Simulation summary

LaIrCuGa5 [Imm2, #44] by r2SCAN => bulk resistivity times mean free path along the axis where the product is largest 22.8 ×10⁻¹⁶ Ω m²